crystal, case, theory, z(C) − z(top atoms of clean surface) [Å], shortest C–Ti distance [Å], shortest C–Si distance [Å], Bader charge of the carbon atom [e]
TS geometry for migration of atomic carbon into the TiSi(210) surface terminated by both Si and Ti, "axes b < c < a, 1.0 C atoms/nm², between its most stable site up to 2.15 Å deep and that 2.15 to 4.3 Å deep", rev-vdW-DF2, -3.05, 1.92, 1.95, -1.87